compound	symmetry	functional	remark	result
Sc<sub>3</sub>MnS<sub>4</sub>	Pm-3m	PET-OMat-S (machine-learned potential)	-	G<sub>Hill</sub> 41.84 GPa; Hill-averaged Young's modulus 109.1 GPa; maximum phonon frequency at Γ (simulation cell) 316.9 cm^-1; Voigt-Reuss-Hill Poisson ratio ν<sub>VRH</sub> 0.304; v<sub>L</sub> (polycrystal) 6.293 km/s; v<sub>t</sub> (polycrystal) 3.341 km/s
In<sub>4</sub>AlP<sub>3</sub>Sb<sub>2</sub>	I-4m2	PET-OMat-S (machine-learned potential)	-	G<sub>Hill</sub> 26.21 GPa; Hill-averaged Young's modulus 66.99 GPa; C<sub>11</sub> 90.59 GPa; C<sub>12</sub> 22.11 GPa; C<sub>13</sub> 38.90 GPa; C<sub>33</sub> 72.22 GPa
MgZn<sub>3</sub>Se<sub>2</sub>Te<sub>2</sub>	Cmm2	DFT (PBEsol)	-	G<sub>Hill</sub> 21.45 GPa; Hill-averaged Young's modulus 56.57 GPa; Voigt-Reuss-Hill Poisson ratio ν<sub>VRH</sub> 0.318; v<sub>L</sub> (polycrystal) 4.002 km/s; v<sub>t</sub> (polycrystal) 2.066 km/s; elastic Debye temperature θ<sub>D</sub> 232.0 K
Zr<sub>4</sub>Ti<sub>7</sub>MnV<sub>4</sub>	I4mm	MACE-MPA-0 (machine-learned potential)	-	G<sub>Hill</sub> 33.12 GPa; Hill-averaged Young's modulus 89.60 GPa; maximum phonon frequency at Γ (simulation cell) 216.8 cm^-1; Voigt-Reuss-Hill Poisson ratio ν<sub>VRH</sub> 0.353; v<sub>L</sub> (polycrystal) 5.019 km/s; v<sub>t</sub> (polycrystal) 2.393 km/s
W<sub>2</sub>S<sub>3</sub>Te	C2/m	PET-MAD-S 1.6+D3(BJ) (machine-learned potential)	-	G<sub>Hill</sub> 31.68 GPa; Hill-averaged Young's modulus 78.58 GPa; Voigt-Reuss-Hill Poisson ratio ν<sub>VRH</sub> 0.240
In<sub>2</sub>Ga<sub>5</sub>Sb<sub>7</sub>	Cm	DFT (PBEsol)	-	G<sub>Hill</sub> 26.57 GPa; Hill-averaged Young's modulus 67.38 GPa; Voigt-Reuss-Hill Poisson ratio ν<sub>VRH</sub> 0.268; empirical-model Hv 4.011 GPa
WPt6Cu5	Cmmm	EAM (force field)	doubtful: it relaxed to a cell whose proportions differ from the given one's by over 8%	G<sub>Hill</sub> 52.27 GPa; Hill-averaged Young's modulus 144.2 GPa; Voigt-Reuss-Hill Poisson ratio ν<sub>VRH</sub> 0.380; v<sub>L</sub> (polycrystal) 3.964 km/s; v<sub>t</sub> (polycrystal) 1.745 km/s; elastic Debye temperature θ<sub>D</sub> 246.4 K
Sc<sub>2</sub>In<sub>3</sub>N<sub>5</sub>	R3m	PET-OMAD-S (machine-learned potential)	-	G<sub>Hill</sub> 46.59 GPa; Hill-averaged Young's modulus 125.4 GPa; C<sub>11</sub> 215.8 GPa; C<sub>12</sub> 104.6 GPa; C<sub>13</sub> 88.30 GPa; C<sub>33</sub> 225.7 GPa
MgHgS<sub>2</sub>	Pmc2<sub>1</sub>	SevenNet-0+D3(BJ) (machine-learned potential)	-	G<sub>Hill</sub> 14.89 GPa; Hill-averaged Young's modulus 41.02 GPa; Voigt-Reuss-Hill Poisson ratio ν<sub>VRH</sub> 0.377; v<sub>L</sub> (polycrystal) 3.901 km/s; v<sub>t</sub> (polycrystal) 1.732 km/s; elastic Debye temperature θ<sub>D</sub> 201.2 K
Cr<sub>5</sub>Mn	C2/m	PET-OMat-S (machine-learned potential)	-	G<sub>Hill</sub> 113.7 GPa; Hill-averaged Young's modulus 280.6 GPa; Voigt-Reuss-Hill Poisson ratio ν<sub>VRH</sub> 0.235; v<sub>L</sub> (polycrystal) 6.575 km/s; v<sub>t</sub> (polycrystal) 3.872 km/s; elastic Debye temperature θ<sub>D</sub> 566.0 K
Ca<sub>2</sub>HgO<sub>3</sub>	Immm	r2SCAN meta-GGA	-	G<sub>Hill</sub> 31.21 GPa; Hill-averaged Young's modulus 86.13 GPa; Voigt-Reuss-Hill Poisson ratio ν<sub>VRH</sub> 0.380; v<sub>L</sub> (polycrystal) 4.967 km/s; v<sub>t</sub> (polycrystal) 2.186 km/s; elastic Debye temperature θ<sub>D</sub> 305.4 K
Cd<sub>3</sub>Zn<sub>2</sub>Se<sub>5</sub>	Cm	PET-MAD-S 1.6 (machine-learned potential)	-	G<sub>Hill</sub> 20.01 GPa; Hill-averaged Young's modulus 53.25 GPa; Voigt-Reuss-Hill Poisson ratio ν<sub>VRH</sub> 0.331; v<sub>L</sub> (polycrystal) 3.804 km/s; v<sub>t</sub> (polycrystal) 1.913 km/s; elastic Debye temperature θ<sub>D</sub> 215.0 K